Crystal, Symmetry, Case, Functional, Result
diamond cubic Si, "Fd-3m, no. 227", "Fe_i-In_Si associate, charge 0, spin 3/2, about C2v symmetry, nucleus: In with 4 Si at 2.51 to 2.62 Å and 1 Fe at 2.74 Å, part of the defect, 2.74 Å from the atom with the most spin", HSE06, atomic spin population (Voronoi partitioning) 0.046 electrons; spin-up minus spin-down p occupation in the atom's PAW sphere 0.050 electrons; d-orbital spin population in the atom's PAW sphere -0.003 electrons
4H-SiC, -, "C_i-Al_Si associate, 4H polytype, charge 0, spin 1/2, on the quasi-cubic site of Si, about Cs symmetry, nucleus: Si with 4 C at 1.85 to 1.90 Å, 4.54 Å from the atom with the most spin, mean of 2 alike", HSE06, atomic spin population (Voronoi partitioning) 0.005 electrons; s-orbital spin population in the atom's PAW sphere 0.002 electrons; spin-up minus spin-down p occupation in the atom's PAW sphere 0.003 electrons
m-HfO2, -, "F_i-F_O associate, charge -1, spin 1/2, on the O site with 3 Hf at a mean 2.08 Å, about C1 symmetry, nucleus: Hf with 7 O at 2.07 to 2.30 Å, 3.27 Å from the atom with the most spin", PBEsol on HSE06 geometries, atomic spin population (Voronoi partitioning) 0.161 electrons